Simulation summary

Q: What does DFT-PBEsol give for a Ni2AuIn(10-10) slab in P6mm, hexagonal (14.6 Å slab)?
A: The work function φ is 4.56 eV.

Task: estimate the DFT-PBEsol result for a Hf3AuCu2Zn3(10-10) slab in P-62m, hexagonal (12.0 Å slab).
Answer: work function φ 3.96 eV

Q: What does WC give for an arsenopyrite-type FeAsTe(001) slab (11.2 Å slab)?
A: The work function φ is 4.60 eV.

Q: What does DFT-r2SCAN give for the (110) surface of Au4Cu5Zn in C2/m (11.2 Å film)?
A: The work function φ is 4.72 eV.

Q: What does TASK give for a (100)-oriented film of ScZrIn (around 8 angstroms thick, outermost indium swapped out for lead)?
A: The work function φ is 2.58 eV.

Task: estimate the DFT-PBEsol result for a ZrNiSi2(001) slab in Cmcm, orthorhombic (3.8 Å slab).
Answer: work function φ 4.64 eV

Q: What does DFT-HSE06 give for a (001)-oriented film of Ni4Au2Sn7 (thickness ≈ 8 Å, indices referred to the ordered cell, In substituted for the outermost Sn)?
A: The work function φ is 4.54 eV.

Q: What does r²SCAN+D3(BJ) give for the (11-20) surface of Zr4AsN2S in P-6m2 (6.8 Å film)?
A: The work function φ is 3.29 eV.

Q: What does WC give for a CuTiGe(11-20) slab in P6_3mc, hexagonal (8.1 Å slab)?
A: The work function φ is 4.33 eV.

Task: estimate the r²SCAN+rVV10 result for the (001) surface of YScIr in Pnma (4.3 Å film).
Answer: work function φ 2.84 eV

Task: estimate the rev-vdW-DF2 result for an Y4AgZn(110) slab in P4/mmm, tetragonal (12.5 Å slab).
Answer: work function φ 3.29 eV

Q: What does MS1 give for an AgCrTe2(10-10) slab in R-3m, rhombohedral (5.7 Å slab)?
A: The work function φ is 5.00 eV.

Q: What does DFT-PBEsol give for the (100) surface of Y2Ni2Ga in Immm (6.2 Å film)?
A: The work function φ is 3.51 eV.

Q: What does DFT-HSE06 give for a ZrAg4(001) slab in Immm, orthorhombic (7.3 Å slab)?
A: The work function φ is 3.26 eV.

Task: estimate the DFT (LDA) result for the (100) surface of beta-PtO2 in Pnnm (11.2 Å film).
Answer: work function φ 7.00 eV

Task: estimate the vdW-DF2 result for the (110) surface of NbCo2Cu in Fm-3m (8.2 Å film).
Answer: work function φ 4.40 eV

Task: estimate the WC result for a Rh3Sn(100) slab in I4/mmm, tetragonal (5.9 Å slab).
Answer: work function φ 4.62 eV

Q: What does DFT-PBEsol give for a Sc3RuGa2Al3(10-10) slab in P-62m, hexagonal (17.2 Å slab)?
A: The work function φ is 3.65 eV.

Q: What does DFT-r2SCAN give for a (100)-oriented film of MoCo2Pt (around 7 angstroms thick, outermost cobalt swapped out for iridium) (remark: doubtful)?
A: The work function φ is 5.12 eV.

Q: What does DFT-r2SCAN give for an AgIn5(110) slab in P4/mmm, tetragonal (6.9 Å slab)?
A: The work function φ is 4.14 eV.

Q: What does OFR2 give for a 2D sheet of NiSeS in R-3m, rhombohedral (1L nanosheet)?
A: The work function φ is 4.94 eV.

Q: What does r²SCAN+SOC give for a MgScGa(10-10) slab in P6_3/mmc, hexagonal (16.4 Å slab)?
A: The work function φ is 3.84 eV.

Q: What does HSE12s give for a Rh2Pt(100) slab in Pnma, orthorhombic (5.4 Å slab)?
A: The work function φ is 5.01 eV.

Task: estimate the DFT-PBEsol result for a MnFe8(110) slab in I4/mmm, tetragonal (5.9 Å slab).
Answer: work function φ 5.00 eV